Computed values

When LiHSO₄ in P1, no. 1 is calculated with r2SCAN+rVV10, the theoretical band gap of the free-standing monolayer is 6.81 eV.